Calculated properties

formula	symmetry	case	functional	result
B2 CoGa	Pm-3m	-	DFT-r2SCAN	volume-normalized absorption cross-section of a small spherical particle in water, averaged over λ = 400–700 nm 18.7 μm² per μm³
Sr$_{5}$Sn$_{3}$	P6$_{3}$/mcm, no. 193	wavelength: 633, thickness: 10	DFT-r2SCAN	volume-normalized absorption cross-section of a small spherical particle in water, averaged over λ = 400–700 nm 21.6 μm² per μm³; volume-normalized absorption cross-section of a small spherical particle in water, averaged over λ = 700–1350 nm 6.1 μm² per μm³; avg. imaginary dielectric constant from band-to-band transitions (800–2500 nm) 13.6
Ta$_{2}$Ru	I4/mmm, no. 139	wavelength: 633, thickness: 10	DFT-PBEsol	volume-normalized absorption cross-section of a small spherical particle in water, averaged over λ = 400–700 nm 8.3 μm² per μm³; volume-normalized absorption cross-section of a small spherical particle in water, averaged over λ = 700–1350 nm 4.8 μm² per μm³; avg. imaginary dielectric constant from band-to-band transitions (800–2500 nm) 42.0
In$_{3}$Se$_{4}$	R-3m, no. 166	wavelength: 633, thickness: 10	DFT-PBEsol	volume-normalized absorption cross-section of a small spherical particle in water, averaged over λ = 400–700 nm 8.2 μm² per μm³; volume-normalized absorption cross-section of a small spherical particle in water, averaged over λ = 700–1350 nm 8.68 μm² per μm³; avg. imaginary dielectric constant from band-to-band transitions (800–2500 nm) 7.0
ZrMnPt$_{6}$	Fm-3m, no. 225	-	DFT-r2SCAN	volume-normalized absorption cross-section of a small spherical particle in water, averaged over λ = 400–700 nm 8.4 μm² per μm³
Cu$_{2}$ZnGeTe$_{3}$S	Cm, no. 8	-	r2SCAN+rVV10	volume-normalized absorption cross-section of a small spherical particle in water, averaged over λ = 400–700 nm 7.2 μm² per μm³
Ca$_{8}$Fe$_{3}$N$_{8}$	C2/m, no. 12	-	DFT-r2SCAN	volume-normalized absorption cross-section of a small spherical particle in water, averaged over λ = 400–700 nm 8.8 μm² per μm³
CoPt2Al4	R-3m	-	DFT-r2SCAN	volume-normalized absorption cross-section of a small spherical particle in water, averaged over λ = 400–700 nm 23.2 μm² per μm³